Simulation summary

Q: What does GGA-PBEsol give for FeCo6Pt7 (C2/m) (+1% biaxial strain in the (001) plane)?
A: The longest distance from Co to its first shell of neighbours is 2.678 Å and the strain normal to the (001) plane is -0.885 %.

Q: What does GGA-PBEsol give for RhCo2Ni (Pmm2, no. 25) (+0.75% (001) biaxial strain)?
A: The longest distance from Co to its first shell of neighbours is 2.604 Å and the strain normal to the (001) plane is -0.578 %.

Q: What does GGA-PBEsol give for RuCoNiCu2Al5 (Amm2, no. 38)?
A: The longest distance from Co to its first shell of neighbours is 2.984 Å.

Q: What does GGA-PBEsol give for Mn3Fe4Co (P2/m, no. 10) (at 20 GPa)?
A: The longest distance from Co to its first shell of neighbours is 2.372 Å and the change in volume is -7.306 %.

Task: estimate the r²SCAN result for Zr2CoNiSi2 (C2/m, no. 12) (uniaxial strain ε = -1.5% along [100]).
Answer: longest distance from Co to its first shell of neighbours 2.546 Å and mean transverse strain 0.334 %

Q: What does r²SCAN give for Ta2WCo5 (Pmmm, no. 47) (at 12 GPa)?
A: The longest distance from Co to its first shell of neighbours is 2.687 Å and the change in volume is -4.023 %.

Q: What does r²SCAN give for Co3NiIn12 (Amm2, no. 38) (at 3 GPa)?
A: The longest distance from Co to its first shell of neighbours is 2.884 Å and the change in volume is -3.465 %.

Task: estimate the GGA-PBEsol result for Co3PtNi2 (P2/m, no. 10) (uniaxial strain ε = +1.5% along [010]).
Answer: longest distance from Co to its first shell of neighbours 2.583 Å and mean transverse strain -0.396 %

Task: estimate the GGA-PBEsol result for Co5Ge3 (Cmmm, no. 65).
Answer: longest distance from Co to its first shell of neighbours 2.767 Å

Task: estimate the r²SCAN result for Ru3Ir4Co (Amm2, no. 38) (uniaxial strain ε = +3% along [100]).
Answer: longest distance from Co to its first shell of neighbours 2.686 Å and mean transverse strain -0.829 %

Q: What does r²SCAN give for Zr2Co2Ni (Immm) (-0.8% biaxial strain in the (001) plane)?
A: The longest distance from Co to its first shell of neighbours is 2.755 Å and the strain normal to the (001) plane is 0.949 %.

Task: estimate the GGA-PBEsol result for Ir3Co4 (Immm) (at 3 GPa).
Answer: longest distance from Co to its first shell of neighbours 2.599 Å and change in volume -0.984 %

Q: What does GGA-PBEsol give for Ca2CoNi3 (C2/m, no. 12) (uniaxial strain ε = +2.4% along [010])?
A: The longest distance from Co to its first shell of neighbours is 2.485 Å and the mean transverse strain is -0.617 %.

Q: What does r²SCAN give for cobalt digermanide (Cmce, no. 64) (+1.5% (100) biaxial strain)?
A: The longest distance from Co to its first shell of neighbours is 2.506 Å and the strain normal to the (100) plane is -1.072 %.

Task: estimate the GGA-PBEsol result for CoPd2 (Immm, no. 71) (+0.75% (001) biaxial strain).
Answer: longest distance from Co to its first shell of neighbours 2.710 Å and strain normal to the (001) plane -0.679 %

Q: What does r²SCAN give for FeCo3Pt (P2_1/m, no. 11) (at 8 GPa)?
A: The longest distance from Co to its first shell of neighbours is 2.806 Å and the change in volume is -3.491 %.

Q: What does r²SCAN give for TiTaCo (Fmmm, no. 69) (+4.5% (010) biaxial strain)?
A: The longest distance from Co to its first shell of neighbours is 2.656 Å and the strain normal to the (010) plane is -5.169 %.

Task: estimate the GGA-PBEsol result for MnFePtCo (Imm2) (-2.4% uniaxial strain along [100]).
Answer: longest distance from Co to its first shell of neighbours 2.639 Å and mean transverse strain 0.873 %

Task: estimate the r²SCAN result for CoPt3GeSi3 (Pm) (-0.8% biaxial strain in the (010) plane).
Answer: longest distance from Co to its first shell of neighbours 2.977 Å and strain normal to the (010) plane 0.878 %

Task: estimate the r²SCAN result for MoWCoNi2Si4 (C2) (at 8 GPa).
Answer: longest distance from Co to its first shell of neighbours 2.514 Å and change in volume -3.732 %

Q: What does r²SCAN give for CoIn2 (Fddd) (at 10 GPa)?
A: The longest distance from Co to its first shell of neighbours is 2.677 Å and the change in volume is -7.939 %.